Calculated properties

PBEsol on r2SCAN+rVV10 geometries run on slab of Pca2_1 Hf₀.₅Zr₀.₅O₂(111) in contact on both sides with the (111) surface of short-circuited iridium electrodes, 6 cation planes thick, ordered alloy, fcc Ir strained to fit the film, abrupt single-domain model, polarization counted from cubic fluorite, with 1 O removed for each outermost cation at its top interface, polarized toward the top interface (remark: not checked against measurements; includes any change in the interface's reconstruction) finished: energy change from the stoichiometric interface (relative to O2 at 0 K, uncorrected) = 3.51 eV per O removed